We ran r²SCAN on r²SCAN+rVV10 geometries on a surface Ru atom (bonded to O and 9 Ru, and to Cl of the adsorbate; 1.1 Å below the adsorbate-free surface's top heavy atom; one of 2 alike) beside intact adsorbed MoCl5 on 0.25 ML O(hcp)/Ru(0001)-(2×2) (adsorbed at an areal density of 0.99/nm²) (remark: at best metastable, as a reacted form is lower) and found that its ground-state Bader charge of Ru is 0.34 e and its QTAIM charge of Ru in the presence of the core hole, including the hole's charge is 0.02 e.
When the CsCl-type NiAl(110) / 6.9 S atoms per nm² / CsCl-type NiAl(110) junction (listed from the bottom up, close-packed rows parallel) is calculated with RPBE (remark: the same calculation in r2SCAN missed its lab check; an idealized interface), the work of separation along the weakest cleavage plane is 0.65 J m-2.
We ran transition-state theory on rev-vdW-DF2//r²SCAN+rVV10 on the reaction O-Ta(NMe2)4* + H2O → O-Ta(NMe2)3(OH)* + HNMe2 (co-reactant's ligand exchange; following O-H* + Ta(NMe2)5 → O-Ta(NMe2)4* + HNMe2; the grafted Ta is bonded to two O of the surface) on amorphous InGaZnO4 with 6.9 OH per nm² (1.16 nm² cell) (remark: r2SCAN+rVV10 missed its lab check on barriers; a higher saddle may lie on the way; a lower path may exist; one patch of a glass that a learned potential made; the barrier may be largely the molecule's release from another site) and found that its log10 of the reaction rate per free site in s⁻¹ from the gas at 1 Torr and 100 °C is -6.1, its log10 of the reaction rate per free site in s⁻¹ from the gas at 1 Torr and 200 °C is -4.5, its log10 of the reaction rate per free site in s⁻¹ from the gas at 1 Torr and 300 °C is -3.5, its log10 of the reaction rate per free site in s⁻¹ from the gas at 1 Torr and 400 °C is -2.7, its log10 of the rate coefficient in s⁻¹ for crossing the barrier out of the adsorbed state at 100 °C is -4.1 and its log10 of the rate coefficient in s⁻¹ for crossing the barrier out of the adsorbed state at 200 °C is -0.5.
We ran PBEsol ΔSCF on r²SCAN+rVV10 geometries on a surface Hf atom (bonded to 6 O, and to O of the adsorbate; 1.3 Å below the adsorbate-free surface's top heavy atom) beside the adsorbed product of the step MoO2Cl2 → MoO2Cl* + Cl* on pristine monoclinic HfO$_2$(-111) (adsorbed at an areal density of 0.76/nm²) (remark: its lab check passed, but had no case like this; its calibration, in a metal, may not carry over; the product may have lower forms; less sure for a transition metal in a compound) and found that its Hf 4f7/2 binding energy (referenced to the vacuum level of the adsorbate-free surface, calibrated to one measured line) is 21.45 eV.
We ran PBE0-D3(BJ) on the gas-phase reaction Ru(EtCp)Me(CO)2 + H2 → Ru(EtCp)H(CO)2 + CH4 (remark: not checked against measurements) and found that its ΔH$_{rxn}$ at 298 K is -87.9 kJ/mol and its ΔS of reaction at T = 298 K and p = 1 bar is 26 J/(mol K).
We ran HSE06 on r²SCAN+rVV10 geometries on the 2-cation-layer free-standing (0001) slab of hexagonal wurtzite GaN (P63mc) ((2×2) cell, F⁻(ads) on the + face, H⁺(ads) on the − face, 3 of each per 35 Å²) (remark: not checked against measurements; sensitive to the arrangement of H; the k-mesh can miss a band edge) and found that its IE (positive polar face) is 7.70 eV, its IP on the negative side of the polarization is 4.71 eV, its E$_{vac}$ − E$_{CBM}$ at the positive polar face is 4.47 eV, its EA of the negatively polarized surface is 1.47 eV and its computed band gap E$_g$ (counting any surface states) is 3.2 eV.
When cubic Na$_3$Pt$_4$Ge$_4$ (space group I-43m, cubic) (crystal structure from r2SCAN) is calculated with PBEsol, the areal ballistic conductance for transport normal to the (001) plane is 0.300 ×10¹⁵ S/m², the areal ballistic conductance for transport normal to the (110) plane is 0.299 ×10¹⁵ S/m² and the areal ballistic conductance for transport normal to the (111) plane is 0.310 ×10¹⁵ S/m².
When the gas-phase reaction F2 → 2 F is calculated with RPBE//PBE0-D3(BJ) (remark: not checked against measurements), the Δ$_r$H(298 K) is 180.6 kJ/mol.
We ran PBE0-D3(BJ)//ωB97X-D3(BJ) on cleavage of the SiClBr$_2$–Br bond in gas-phase SiClBr$_3$ (remark: not checked against measurements) and found that its dissociation energy at 0 K is 3.73 eV.
When a Cu$_{\mathrm{Al}}$ center in α-alumina (space group R-3c, rhombohedral) (charge 0, spin 1, about C3 symmetry, nucleus: Al with 6 O at 1.86 to 1.97 Å, 2.79 Å from the atom with the most spin, mean of 3 alike) is calculated with HSE06, the ²⁷Al quadrupolar coupling constant is 1.55 MHz, the asymmetry parameter η is 0.58, the net spin within the atom's Voronoi cell is -0.002 electrons, the s-projected spin magnetization within the atom's PAW sphere is -0.001 electrons, the net p-electron spin within the atom's projector augmented-wave sphere is -0.001 electrons and the atomic d spin population ρ$_d$ (PAW sphere) is -0.001 electrons.
We ran r²SCAN+rVV10 on CoCp(CO)2 adsorbed on bare Cu(111) (adsorbed as the whole molecule, 1.14 per square nanometre) (remark: this method missed its lab check) and found that its adsorption energy E$_{ads}$ (negative = exothermic) is -1.34 eV.
When interstitial He at the 1/2⟨110⟩ 60° dislocation in Ir (space group Fm-3m) (Burgers vector 1/2⟨110⟩, line along ⟨110⟩, glide plane (111), one defect per 8.1 Å of line) is calculated with PBEsol, the shortest bond length of He at the dislocation core is 1.86 angstrom, the Löwdin charge on He at the dislocation core is 0.12 e, the separation between the most favourable binding site and the centre of the dislocation core is 5.2 angstrom and the percentage excess in Voronoi volume at its preferred site in the pristine core is 5.2 %.